Computed values

Mo₂CoNi₂Si₄ (space group P3̄m1, No. 164); PET-OMat-S (machine-learned potential); formation energy -0.16 eV per atom
Cs₂NaTiCl₆ (space group Fm3̄m, No. 225); PET-OMat-S (machine-learned potential); formation energy -2.02 eV per atom
sodium tetraiodoaluminate (space group I4̄, No. 82); MS1 (remark: doubtful: it includes the strain energy of another functional's geometry); formation energy -1.06 eV per atom
MgCu₂SiSSe₃ (space group Cm, No. 8); PBEsol; formation energy -0.58 eV per atom